First-principles data

rhombohedral Zn$_8$NiSc$_3$ in #160 | r2SCAN meta-GGA | reflectance at 450 nm 55 % | reflectance at 550 nm 55 % | reflectance at 633 nm 62 % | reflectance at 650 nm 63 %